DFT results

- YAl3N4 (Cm, #8), chromium incorporated on the aluminum sublattice, an ordered alloy, on the 2a site with 4 N neighbours at a mean 1.95 Å: HSE06 nearest-neighbor Cr-N distance (charge state +3) 1.71 angstrom, Δr(Cr) from the lattice site, q = +3 0.25 angstrom, nearest-neighbor Cr-N distance (charge state +1) 1.79 angstrom, Δr(Cr) from the lattice site, q = +1 0.06 angstrom, nearest-neighbor Cr-N distance (charge state 0) 1.88 angstrom, Δr(Cr) from the lattice site, q = 0 0.08 angstrom